Simulation summary

Calculations on MnPd6Al5 (space group Cmmm) with DFT-r2SCAN yield a volume of 14.3 Å³ per atom.
With DFT-r2SCAN, we obtain for the La-Mg-Pd compound La3Mg2Pd4 (space group #12) a nearest neighbours (Mg–Pd) of 2.68 Å and a nearest neighbours (La–Pd) of 2.93 Å.